Simulation summary

RPBE gives AlSc4N5 (Immm) (remark: doubtful: the gap is so narrow that the bands may be inverted) a mean electron mass of 0.27 electron masses.